Calculated properties

ordered Mg0.4Zn0.6S0.8Te0.2 in Cm, no. 8 | LDA | calculated occupied-unoccupied gap: 0.178 eV
TiSnS4 in P-3m1, no. 164, neutral S vacancy defect (site 4 of 4), 36-atom supercell | r2SCAN | calculated occupied-unoccupied gap: 0.000 eV
fergusonite gadolinium niobate, O-site N (3-fold site), 1/16 substitution | r2SCAN50 | calculated occupied-unoccupied gap: 5.776 eV | largest atomic spin magnetic moment: 6.978 Bohr magnetons
Chevrel-phase Mo3Te4, Mo-site Ta, 1/12 substitution | HSE06 | calculated occupied-unoccupied gap: 0.000 eV
CuIn2PSe2 in I-4m2, no. 119, Cu-site Zn, 1/5 substitution | r2SCAN | calculated occupied-unoccupied gap: 0.000 eV
alpha-manganese sesquioxide in Ia-3, no. 206, neutral O vacancy defect, 40-atom supercell | PBEsol | calculated occupied-unoccupied gap: 0.000 eV
stannite-type copper cadmium tin selenide | HSE06 | calculated occupied-unoccupied gap: 0.619 eV
ordered Cd0.2Hg0.8S0.5Se0.5 in Cm, no. 8 | LDA | calculated occupied-unoccupied gap: 0.000 eV
Pb2SnSeTe2 in P1, no. 1, neutral Te vacancy defect (site 2 of 4), 24-atom supercell | HSE06 | calculated occupied-unoccupied gap: 0.096 eV
CZTS (Cu2ZnSnS4) in I-4, no. 82 | r2SCAN-L | calculated occupied-unoccupied gap: 0.344 eV
Al3B5P5As3 in P3m1, no. 156, Al-site Hg (site 2 of 3), 1/9 substitution | r2SCAN | calculated occupied-unoccupied gap: 0.000 eV
Ga4NP2As in Pmm2, no. 25, neutral Ga vacancy defect (next to 4 P), 32-atom supercell | mBEEF | calculated occupied-unoccupied gap: 0.000 eV